r2SCAN predicts that a N self-interstitial in wurtzite GaN (P6_3mc, no. 186) (charge -1, Cs symmetry, local vibrational mode: the 2nd highest of 5, mostly of atoms other than the defect's N) has a fractional contribution to the kinetic energy of the mode from one nitrogen atom located 1.45 Å from the defect nitrogen of 0.89 and a fraction of the mode's kinetic energy on a nearby Ga atom of 0.03. r2SCAN gives Sr at the Hf position next to C at the O position in monoclinic HfO2 (P2_1/c, no. 14) (charge -1, at a 3-fold site of O, C1 symmetry, local vibrational mode: the only one, mainly a stretch of O-C) a fractional contribution of the defect's carbon atom to the kinetic energy of the mode of 0.72 and a fraction of the mode's kinetic energy on one O atom 1.48 Å from the defect C atom of 0.22. r2SCAN gives a missing O atom next to P at the Si position in alpha-quartz SiO2 (P3_221, no. 154) (charge -1, C1 symmetry, local vibrational mode: the highest of 2, mostly of atoms other than the defect's P, in a phonon gap) a fraction of the mode's kinetic energy on one O atom 1.66 Å from the defect P atom of 0.25, a mode kinetic energy fraction on the larger contributor of 2 nearby O atoms of 0.17, a fraction of the mode's kinetic energy on one O atom 1.67 Å from the defect P atom of 0.15, a normalized kinetic energy distribution (KED) weight of the Si atom contributing most to the mode out of 3 nearby of 0.11, a fraction of the mode's kinetic energy on a nearby Si atom (2nd largest contribution among 3 such atoms) of 0.08 and a normalised kinetic energy distribution (KED) weight of the Si atom contributing 3rd most to the mode out of 3 nearby of 0.06. r2SCAN predicts that an O interstitial next to a substitutional Te impurity in diamond cubic Si (charge +2, C1 but nearly Cs symmetry, local vibrational mode: the highest of 2, an asymmetric Si-O-Si stretch) has a fractional contribution of the defect's oxygen atom to the kinetic energy of the mode of 0.80, a fraction of the mode's kinetic energy on a Si atom 1.59 Å from the defect's O atom of 0.13, a fraction of the mode's kinetic energy on a Si atom 1.63 Å from the defect's O atom of 0.07 and a displacement angle θ relative to ⟨111⟩ (defect O) of 5 °. r2SCAN predicts that Si on Hf's site next to interstitial H in HfSiO4 (I41/amd) (charge +1, C1 symmetry, local vibrational mode: the highest of 3, mainly a stretch of O-H) has a fractional contribution of the defect's hydrogen atom to the kinetic energy of the mode of 0.94, a fraction of the mode's kinetic energy on one O atom 1.00 Å from the defect H atom of 0.06 and an inclination to the c axis of the motion of the hydrogen atom in the defect of 72 °. r2SCAN predicts that a vacancy of Ga next to interstitial H in InGaZnO4 (P2/m) (Ga and Zn ordered in rows, charge -2, Cs symmetry, local vibrational mode: the 2nd highest of 3, a bend or wag of H across its bond to O) has a fractional contribution of the defect's hydrogen atom to the kinetic energy of the mode of 0.94 and a fraction of the mode's kinetic energy on one O atom 0.98 Å from the defect H atom of 0.04. r2SCAN predicts that a N-on-O antisite in sinoite (Si2N2O) (charge -1, Cs symmetry, local vibrational mode: the highest of 2, an asymmetric Si-N-Si stretch) has a fractional contribution of the defect's nitrogen atom to the kinetic energy of the mode of 0.75, a squared amplitude of the normalised mass-weighted eigenvector on a Si atom 1.62 Å from the defect N, larger of 2 such values of 0.09 and a fraction of the mode's kinetic energy on a Si atom 1.62 Å from the defect's N atom (smaller fraction of 2 such atoms) of 0.09. r2SCAN predicts that a H interstitial next to Ga at the Si position in 4H-SiC (P6_3mc, no. 186) (4H polytype, charge 0, C1 symmetry, local vibrational mode: the 3rd highest of 3, a bend or wag of H across its bond to C, in a phonon gap) has a fractional contribution of the defect's hydrogen atom to the kinetic energy of the mode of 0.52, a fraction of the mode's kinetic energy on a nearby Si atom of 0.08 and an inclination to the c axis of the motion of the hydrogen atom in the defect of 42 °. r2SCAN gives a H interstitial next to C at the Al position in corundum (Al2O3) (charge +2, C1 symmetry, local vibrational mode: the 2nd highest of 6) (remark: may depend on the cell's size and k-points) a fractional contribution of the defect's carbon atom to the kinetic energy of the mode of 0.74, a KE(O)/KE(mode) for O at 1.29 Å from defect C (higher ratio of 2 such atoms) of 0.12, a KE(O)/KE(mode) for O at 1.29 Å from defect C (lower ratio of 2 such atoms) of 0.12 and an inclination to the c axis of the motion of the carbon atom in the defect of 90 °. r2SCAN predicts that Si at the Y position in cubic Y2O3 (charge -1, C1 symmetry, local vibrational mode: the highest of 3) has a fractional contribution of the defect's silicon atom to the kinetic energy of the mode of 0.39, a KE(O)/KE(mode) for O at 1.70 Å from defect Si (higher ratio of 2 such atoms) of 0.27, a fraction of the mode's kinetic energy on one O atom 1.71 Å from the defect Si atom of 0.15, a KE(O)/KE(mode) for O at 1.70 Å from defect Si (lower ratio of 2 such atoms) of 0.09 and a displacement angle θ relative to ⟨111⟩ (defect Si) of 14 °. r2SCAN predicts that a missing N atom next to C at the N position in beta-Si3N4 (P6_3/m, no. 176) (charge +2, C1 but nearly Cs symmetry, local vibrational mode: the only one, mainly a stretch of Si-C) (remark: the structure may be metastable in r2SCAN) has a fractional contribution of the defect's carbon atom to the kinetic energy of the mode of 0.71, a fraction of the mode's kinetic energy on a Si atom 1.68 Å from the defect's C atom of 0.19 and an inclination to the c axis of the motion of the carbon atom in the defect of 90 °. r2SCAN gives a F interstitial in zinc-blende Si0.5Ge0.5 (an ordered alloy, charge -1, C3v symmetry, local vibrational mode: the highest of 3, mainly a stretch of Si-F, in a phonon gap) (remark: the cell may be too small; may depend on the cell's size and k-points) a fractional contribution of the defect's fluorine atom to the kinetic energy of the mode of 0.31, a fraction of the mode's kinetic energy on a Si atom 1.85 Å from the defect's F atom of 0.28 and a displacement angle θ relative to ⟨111⟩ (defect F) of 0 °. r2SCAN predicts that Ta at the Hf position next to C at the O position in ordered Hf0.5Zr0.5O2 (Pc, no. 7) (polar orthorhombic phase, Hf and Zr in alternate (001) planes, charge -1, at a 4-fold site of O, C1 symmetry, local vibrational mode: the only one, mainly a stretch of Ta-C) has a fractional contribution of the defect's carbon atom to the kinetic energy of the mode of 0.85. r2SCAN predicts that Si at the In position next to N at the O position in bixbyite In2O3 (Ia-3, no. 206) (charge 0, C1 symmetry, local vibrational mode: the 7th highest of 7 found about its light atoms, mostly of atoms other than the defect's N and Si, in a phonon gap) (remark: the structure may be metastable in r2SCAN; may lie within the host's longitudinal optical band) has a KE(O)/KE(mode) for O at 1.72 Å from defect Si (higher ratio of 2 such atoms) of 0.20, a KE(O)/KE(mode) for O at 1.72 Å from defect Si (lower ratio of 2 such atoms) of 0.11, a fraction of the mode's kinetic energy on one O atom 1.71 Å from the defect Si atom of 0.11, a fractional contribution of the defect's silicon atom to the kinetic energy of the mode of 0.04, a fraction of the mode's kinetic energy on one In atom 2.21 Å from the defect N atom of 0.04 and a fraction of the mode's kinetic energy on a nearby O atom of 0.03. r2SCAN gives a H interstitial next to Na at the Zn position in B4 ZnO (charge 0, Cs symmetry, local vibrational mode: the highest of 4, mainly a stretch of O-H) a fractional contribution of the defect's hydrogen atom to the kinetic energy of the mode of 0.94, a fraction of the mode's kinetic energy on one O atom 0.97 Å from the defect H atom of 0.06 and an inclination to the c axis of the motion of the hydrogen atom in the defect of 73 °. r2SCAN predicts that a H interstitial in wurtzite AlN (charge -1, C3v symmetry, local vibrational mode: the 2nd highest of 2) has a fractional contribution of the defect's hydrogen atom to the kinetic energy of the mode of 0.95 and an inclination to the c axis of the motion of the hydrogen atom in the defect of 1 °. r2SCAN predicts that Ga on Ge's site next to interstitial H in rutile GeO2 (P42/mnm) (charge 0, C1 symmetry, local vibrational mode: the highest of 3, mainly a stretch of O-H) has a fractional contribution of the defect's hydrogen atom to the kinetic energy of the mode of 0.94, a fraction of the mode's kinetic energy on one O atom 0.98 Å from the defect H atom of 0.06 and an inclination to the c axis of the motion of the hydrogen atom in the defect of 88 °. r2SCAN predicts that a H interstitial next to Hf at the Ga position in β-Ga2O3 (charge 0, at a 6-fold site of Ga, Cs symmetry, local vibrational mode: the 3rd highest of 3) has a fractional contribution of the defect's hydrogen atom to the kinetic energy of the mode of 0.95. r2SCAN gives Mg on Al's site next to N on O's site in rhombohedral LaAlO3 (R-3c) (charge +3, C1 symmetry, local vibrational mode: the highest of 2 found about its light atoms, mainly a stretch of O-N) (remark: the defect has a further local mode, which wasn't calculated) a fractional contribution of the defect's nitrogen atom to the kinetic energy of the mode of 0.56, a fraction of the mode's kinetic energy on one O atom 1.34 Å from the defect N atom of 0.35, a fraction of the mode's kinetic energy on one O atom 1.37 Å from the defect N atom of 0.08 and an inclination to the c axis of the motion of the nitrogen atom in the defect of 35 °. r2SCAN gives C on P's site next to interstitial H in zinc-blende InP (F-43m) (charge 0, C3v symmetry, local vibrational mode: the highest of 4, mainly a stretch of C-H) a fractional contribution of the defect's hydrogen atom to the kinetic energy of the mode of 0.93, a fractional contribution of the defect's carbon atom to the kinetic energy of the mode of 0.07 and a displacement angle θ relative to ⟨111⟩ (defect H) of 0 °. r2SCAN gives F on O's site next to interstitial H in ZrSiO4 (I41/amd) (charge -1, C1 symmetry, local vibrational mode: the 2nd highest of 4, a bend or wag of H across its bond to Si) a fractional contribution of the defect's hydrogen atom to the kinetic energy of the mode of 0.95, a fractional contribution of the defect's fluorine atom to the kinetic energy of the mode of 0.02, a fraction of the mode's kinetic energy on a nearby O atom of 0.02 and an inclination to the c axis of the motion of the hydrogen atom in the defect of 52 °.